Crystal; Space group; Functional; Result
LaNiAl11; C2/m; r2SCAN; "interband part of Im ε(ω) at a photon energy of 3 eV 15; interband part of Im ε(ω) at a photon energy of 5 eV 4.9"
hexagonal trivanadium tetrasulfide; No. 176; r2SCAN; "interband part of Im ε(ω) at a photon energy of 3 eV 7.5; interband part of Im ε(ω) at a photon energy of 5 eV 7.2"
HfRuRh2B; P4/mmm; r2SCAN; "interband part of Im ε(ω) at a photon energy of 3 eV 27; interband part of Im ε(ω) at a photon energy of 5 eV 12"
Y4IrSeS2; P2/m; r2SCAN; "interband part of Im ε(ω) at a photon energy of 3 eV 6.8; interband part of Im ε(ω) at a photon energy of 5 eV 8.1"
Ti2GaC MAX phase; No. 194; r2SCAN; "interband part of Im ε(ω) at a photon energy of 0.5 eV 26; interband part of Im ε(ω) at a photon energy of 0.75 eV 28; interband part of Im ε(ω) at a photon energy of 1 eV 21; interband part of Im ε(ω) at a photon energy of 1.25 eV 18; interband part of Im ε(ω) at a photon energy of 1.5 eV 20; interband part of Im ε(ω) at a photon energy of 2 eV 20"
Sr4GaSb4; P42/nmc; r2SCAN+rVV10; "interband part of Im ε(ω) at a photon energy of 0.5 eV 21; interband part of Im ε(ω) at a photon energy of 0.75 eV 7.5; interband part of Im ε(ω) at a photon energy of 1 eV 4.9; interband part of Im ε(ω) at a photon energy of 1.25 eV 1.6; interband part of Im ε(ω) at a photon energy of 1.5 eV 3.0; interband part of Im ε(ω) at a photon energy of 2 eV 4.3"
tetragonal La4Rh3Ga16; No. 123; r2SCAN; "interband part of Im ε(ω) at a photon energy of 0.5 eV 32; interband part of Im ε(ω) at a photon energy of 0.75 eV 31; interband part of Im ε(ω) at a photon energy of 1 eV 35; interband part of Im ε(ω) at a photon energy of 1.25 eV 40; interband part of Im ε(ω) at a photon energy of 1.5 eV 42; interband part of Im ε(ω) at a photon energy of 2 eV 27"
tetragonal ZrWRh6; No. 123; r2SCAN; "interband part of Im ε(ω) at a photon energy of 3 eV 30; interband part of Im ε(ω) at a photon energy of 5 eV 11"
Sc2Pd3Zn; P-3m1; r2SCAN; "interband part of Im ε(ω) at a photon energy of 3 eV 7.2; interband part of Im ε(ω) at a photon energy of 5 eV 11"
Co3Ni2; P4/mmm; r2SCAN; "interband part of Im ε(ω) at a photon energy of 0.5 eV 63; interband part of Im ε(ω) at a photon energy of 0.75 eV 47; interband part of Im ε(ω) at a photon energy of 1 eV 33; interband part of Im ε(ω) at a photon energy of 1.25 eV 27; interband part of Im ε(ω) at a photon energy of 1.5 eV 24; interband part of Im ε(ω) at a photon energy of 2 eV 22"
orthorhombic In5Sn7; No. 25; r2SCAN; "interband part of Im ε(ω) at a photon energy of 3 eV 6.2; interband part of Im ε(ω) at a photon energy of 5 eV 1.2"
hexagonal Zr4SiC2P; No. 187; r2SCAN; "interband part of Im ε(ω) at a photon energy of 0.5 eV 34; interband part of Im ε(ω) at a photon energy of 0.75 eV 27; interband part of Im ε(ω) at a photon energy of 1 eV 27; interband part of Im ε(ω) at a photon energy of 1.25 eV 24; interband part of Im ε(ω) at a photon energy of 1.5 eV 27; interband part of Im ε(ω) at a photon energy of 2 eV 17"
tetragonal Ni4CuAl3; No. 123; r2SCAN; "interband part of Im ε(ω) at a photon energy of 0.5 eV 41; interband part of Im ε(ω) at a photon energy of 0.75 eV 28; interband part of Im ε(ω) at a photon energy of 1 eV 23; interband part of Im ε(ω) at a photon energy of 1.25 eV 20; interband part of Im ε(ω) at a photon energy of 1.5 eV 18; interband part of Im ε(ω) at a photon energy of 2 eV 11"
ScIrGa2; Cmcm; r2SCAN; "interband part of Im ε(ω) at a photon energy of 3 eV 13; interband part of Im ε(ω) at a photon energy of 5 eV 8.9"
orthorhombic Ni12CuB5; No. 71; r2SCAN; "interband part of Im ε(ω) at a photon energy of 0.5 eV 117; interband part of Im ε(ω) at a photon energy of 0.75 eV 87; interband part of Im ε(ω) at a photon energy of 1 eV 52; interband part of Im ε(ω) at a photon energy of 1.25 eV 42; interband part of Im ε(ω) at a photon energy of 1.5 eV 32; interband part of Im ε(ω) at a photon energy of 2 eV 21"
monoclinic CuMgSbSe3; No. 11; r2SCAN; "interband part of Im ε(ω) at a photon energy of 0.5 eV 6.1; interband part of Im ε(ω) at a photon energy of 0.75 eV 6.1; interband part of Im ε(ω) at a photon energy of 1 eV 4.5; interband part of Im ε(ω) at a photon energy of 1.25 eV 2.7; interband part of Im ε(ω) at a photon energy of 1.5 eV 2.4; interband part of Im ε(ω) at a photon energy of 2 eV 4.5"
tetragonal Ca2AuBi; No. 123; r2SCAN+rVV10; "interband part of Im ε(ω) at a photon energy of 0.5 eV 9.8; interband part of Im ε(ω) at a photon energy of 0.75 eV 15; interband part of Im ε(ω) at a photon energy of 1 eV 11; interband part of Im ε(ω) at a photon energy of 1.25 eV 19; interband part of Im ε(ω) at a photon energy of 1.5 eV 34; interband part of Im ε(ω) at a photon energy of 2 eV 15"
MnGa2AsO8; Cmmm; r2SCAN+U; "interband part of Im ε(ω) at a photon energy of 3 eV 2.8; interband part of Im ε(ω) at a photon energy of 5 eV 4.2"
tetragonal Cu2ZnGaS4; No. 121; r2SCAN; "interband part of Im ε(ω) at a photon energy of 0.5 eV 14; interband part of Im ε(ω) at a photon energy of 0.75 eV 4.5; interband part of Im ε(ω) at a photon energy of 1 eV 2.1; interband part of Im ε(ω) at a photon energy of 1.25 eV 0.53; interband part of Im ε(ω) at a photon energy of 1.5 eV 0.29; interband part of Im ε(ω) at a photon energy of 2 eV 1.1"
cubic TiRhZnAl; No. 216; r2SCAN; "interband part of Im ε(ω) at a photon energy of 3 eV 12; interband part of Im ε(ω) at a photon energy of 5 eV 11"
orthorhombic BaMg4Cu; No. 51; r2SCAN; "interband part of Im ε(ω) at a photon energy of 0.5 eV 84; interband part of Im ε(ω) at a photon energy of 0.75 eV 43; interband part of Im ε(ω) at a photon energy of 1 eV 33; interband part of Im ε(ω) at a photon energy of 1.25 eV 27; interband part of Im ε(ω) at a photon energy of 1.5 eV 22; interband part of Im ε(ω) at a photon energy of 2 eV 16"
cubic Ca2As; No. 225; r2SCAN+rVV10; "interband part of Im ε(ω) at a photon energy of 0.5 eV 0.05; interband part of Im ε(ω) at a photon energy of 0.75 eV 0.45; interband part of Im ε(ω) at a photon energy of 1 eV 0.13; interband part of Im ε(ω) at a photon energy of 1.25 eV 0.48; interband part of Im ε(ω) at a photon energy of 1.5 eV 2.6; interband part of Im ε(ω) at a photon energy of 2 eV 3.5"
orthorhombic Y3Zn9Sn2; No. 71; r2SCAN; "interband part of Im ε(ω) at a photon energy of 3 eV 17; interband part of Im ε(ω) at a photon energy of 5 eV 7.8"
monoclinic LaAuBi; No. 12; r2SCAN+rVV10; "interband part of Im ε(ω) at a photon energy of 0.5 eV 28; interband part of Im ε(ω) at a photon energy of 0.75 eV 25; interband part of Im ε(ω) at a photon energy of 1 eV 21; interband part of Im ε(ω) at a photon energy of 1.25 eV 21; interband part of Im ε(ω) at a photon energy of 1.5 eV 25; interband part of Im ε(ω) at a photon energy of 2 eV 25"
cubic BaGa12Ge4; No. 204; r2SCAN; "interband part of Im ε(ω) at a photon energy of 0.5 eV 126; interband part of Im ε(ω) at a photon energy of 0.75 eV 100; interband part of Im ε(ω) at a photon energy of 1 eV 73; interband part of Im ε(ω) at a photon energy of 1.25 eV 57; interband part of Im ε(ω) at a photon energy of 1.5 eV 44; interband part of Im ε(ω) at a photon energy of 2 eV 27"
La3IrPd2; Cmmm; r2SCAN; "interband part of Im ε(ω) at a photon energy of 3 eV 12; interband part of Im ε(ω) at a photon energy of 5 eV 10"
cubic HfRh3B; No. 221; r2SCAN; "interband part of Im ε(ω) at a photon energy of 0.5 eV 14; interband part of Im ε(ω) at a photon energy of 0.75 eV 15; interband part of Im ε(ω) at a photon energy of 1 eV 20; interband part of Im ε(ω) at a photon energy of 1.25 eV 38; interband part of Im ε(ω) at a photon energy of 1.5 eV 37; interband part of Im ε(ω) at a photon energy of 2 eV 14"
tetragonal SrCoZn2Ga; No. 123; r2SCAN; "interband part of Im ε(ω) at a photon energy of 3 eV 17; interband part of Im ε(ω) at a photon energy of 5 eV 6.1"
tetragonal Hf2TaBi; No. 123; r2SCAN; "interband part of Im ε(ω) at a photon energy of 3 eV 17; interband part of Im ε(ω) at a photon energy of 5 eV 15"
tetragonal La2Pd5Zn2; No. 123; r2SCAN; "interband part of Im ε(ω) at a photon energy of 3 eV 12; interband part of Im ε(ω) at a photon energy of 5 eV 7.9"
YCuGa2; Cmmm; r2SCAN; "interband part of Im ε(ω) at a photon energy of 0.5 eV 34; interband part of Im ε(ω) at a photon energy of 0.75 eV 28; interband part of Im ε(ω) at a photon energy of 1 eV 21; interband part of Im ε(ω) at a photon energy of 1.25 eV 17; interband part of Im ε(ω) at a photon energy of 1.5 eV 13; interband part of Im ε(ω) at a photon energy of 2 eV 11"
tetragonal Ca2AgZn4Ge3; No. 115; r2SCAN; "interband part of Im ε(ω) at a photon energy of 3 eV 21; interband part of Im ε(ω) at a photon energy of 5 eV 6.9"